* Zn5S3Te2 (C2), -3% uniaxial strain along [010]: HSE06 lattice constant a 12.88 Å, lattice constant b 5.539 Å, lattice constant c 9.122 Å, density 4.889 g/cm³, mean distance to the nearest neighbour 2.413 Å, shortest distance from Zn to its first shell of neighbours 2.356 Å